[BLYP] tetragonal Mg3BN3(110) [P4/mmm, No. 123], 8.7 Å film: electron affinity = 2.85 eV
[r²SCAN] monoclinic TaNbO5 [P2/m, No. 10], sulfur atom occupying an oxygen lattice site (site 4 of 6), 1 in 20: lattice constant a = 6.328 Å, lattice constant b = 3.790 Å, lattice constant c = 7.438 Å, mean distance from the doped site to its 3 nearest neighbours = 2.451 Å, change in volume per atom = 3.370 %
[r²SCAN+SOC] monoclinic ScHfAu4 [C2/m, No. 12] (remark: doubtful: it includes the strain energy of another functional's geometry): formation energy = -0.80 eV/atom
[r²SCAN+rVV10] monoclinic Ge3S2I2 [C2/m, No. 12], two-dimensional structure, 1 layer: electron effective mass = 0.16 m_e
[PBEsol] monoclinic Sc3ZrO [Cm, No. 8], neutral vacant oxygen site (next to 6 Sc), 30-atom cell: density of states within about 0.4 eV of the Fermi level = 1.121 states/eV per atom
[TASK] chalcopyrite CuInTe2, manganese atom occupying an indium lattice site, 25% Mn (remark: doubtful: the moment doesn't fit the electron count, so bands are partly filled on this k-mesh): net spin moment of the cell = 4.207 μB, largest spin moment on one atom = 4.461 μB
[r²SCAN] orthorhombic RuCrO4(100) [Cmmm, No. 65], 12.6 Å film (remark: doubtful): work function = 6.18 eV
[r²SCAN+rVV10] monoclinic Mn3TeO8 [C2/m, No. 12], nitrogen atom occupying an oxygen lattice site (site 1 of 3), 4.17% N (remark: not the ground state): lattice constant a = 9.239 Å, lattice constant b = 5.874 Å, lattice constant c = 4.623 Å, mean distance from the doped site to its 3 nearest neighbours = 1.911 Å, change in volume per atom = 0.673 %
[r²SCAN] orthorhombic Ti6AuGa5(001) [Immm, No. 71], 17.7 Å film: surface energy = 1.64 J/m2
[r²SCAN+SOC] monoclinic AlBiS2 [C2/m, No. 12], tin atom occupying an aluminum lattice site, 1 in 8: density of states within about 0.4 eV of the Fermi level = 0.132 states/eV per atom
[r²SCAN] rhombohedral W6Ag [R-3, No. 148]: formation energy = 0.30 eV/atom
[PET-OMAD-S (machine-learned potential)] orthorhombic Zr4GaC2 [Cmcm, No. 63], hafnium atom occupying a zirconium lattice site (4-fold site), 1 in 24: substitution energy = 0.08 eV
[r²SCAN] RaCd2As2 [P-3m1], (11-20) surface, 9.1 Å film: electron affinity = 3.15 eV
[MS-B86bl] monoclinic Mg11YCu [C2/m, No. 12], lithium atom occupying a magnesium lattice site (next to 1 Cu, 9 Mg and 2 Y), 4.55% Li: density of states within about 0.4 eV of the Fermi level = 0.446 states/eV per atom
[HSE06] trigonal Sn5Ge5Si2 [P3m1, No. 156], antimony atom occupying a germanium lattice site (site 1 of 5), 1 in 15: theoretical gap between filled and empty levels = 0.000 eV
[SOGGA] Li2BaSiTe4 [I-42m], (100) surface, 11.2 Å film: electron affinity = 4.11 eV
[HSE06] monoclinic Ba8RhPtAg2 [P2/m, No. 10], neutral rhodium self-interstitial, 24-atom cell: density of states within about 0.4 eV of the Fermi level = 0.497 states/eV per atom
[MACE-MPA-0 (machine-learned potential)] ZrMn2P2 [I4/mmm] (remark: doubtful: it relaxed to a cell whose proportions differ from the given one's by over 8%): bulk modulus = 158 GPa
[optB86b-vdW] rhombohedral Ru2IrCo2 [R3m, No. 160] (remark: doubtful: it includes the strain energy of another functional's geometry): formation energy = 0.15 eV/atom
[PBEsol] KGdTe2 [R-3m]: largest spin moment on one atom = 6.954 μB
[HSE06] tetragonal V7Ge(100) [I4/mmm, No. 139], 10.5 Å film: theoretical band gap = 0.00 eV
[HSE06] Ce2S3, (001)-oriented film, about 8 Å thick (remark: doubtful): theoretical band gap = 1.90 eV
[PBEsol+D3] monoclinic AsSeCl [C2/m, No. 12], two-dimensional structure, 2 layers: hole mass (harmonic mean over directions) = 0.585 m_e
[r²SCAN+SOC] monoclinic ZrSi2 [C2/c, No. 15], indium atom occupying a zirconium lattice site, 1 in 10: density of states within about 0.4 eV of the Fermi level = 0.278 states/eV per atom
[r²SCAN+SOC] tetragonal Hf2Pt9Ga [P4/mmm, No. 123]: density of states within about 0.4 eV of the Fermi level = 0.373 states/eV per atom
[r²SCAN+D4] trigonal Zn3SSe2 [P3m1, No. 156], neutral interstitial hydrogen atom, 36-atom cell, from the pure elements: formation energy = 2.45 eV
[PBEsol] MnTeMoO6, neutral vacant molybdenum site in a sheet, 36-atom cell (remark: doubtful): ionization potential = 5.32 eV
[HISS] monoclinic Ge2N2O [Cm, No. 8], iridium atom occupying a germanium lattice site, 1 in 12: theoretical widest gap near the Fermi level = 2.834 eV, theoretical gap between filled and empty levels = 2.834 eV, net spin moment of the cell = 1 μB, largest spin moment on one atom = 0.468 μB
[rVV10] monoclinic RhBr3 [C2/m, No. 12], two-dimensional structure, 2 layers: ionization potential = 6.16 eV
[PBEsol] triclinic Cu4MoW3O14 [P1, No. 1]: volume = 12.1 Å³/atom
[r²SCAN] Cs3Li3As2 [R-3m], neutral Li vacancy, 32-atom cell, from the pure elements: formation energy = 1.84 eV
[HSE06] rhombohedral ordered In0.5Al0.5Sb [R3m, No. 160], neutral vacant indium site (site 2 of 2), 32-atom cell, from the pure elements (remark: doubtful: it includes the strain energy of another functional's geometry): formation energy = 3.06 eV